According to revPBE, orthorhombic Sn2GePb (#24) has an electronic DOS in a window of about ±0.2 eV centered on the Fermi energy of 0.159 states/eV per atom.
At the LDA (VWN) level, orthorhombic HfZr2TaMo2 (#44) shows an electronic DOS in a window of about ±0.2 eV centered on the Fermi energy of 1.056 states/eV per atom.
At the revTPSS level, FeCoNi2B4 (Pm) (-3.6% uniaxial strain along [100]) shows an electronic DOS in a window of about ±0.2 eV centered on the Fermi energy of 0.388 states/eV per atom.
According to r²SCAN, orthorhombic Pb3Si5 (#38) (applied [001]–[010] shear of +2.4%) has an electronic DOS in a window of about ±0.2 eV centered on the Fermi energy of 0.177 states/eV per atom, a ΔE vs. the undeformed cell of 1.463 meV/atom and a shear component of the stress tensor of 0.716 GPa.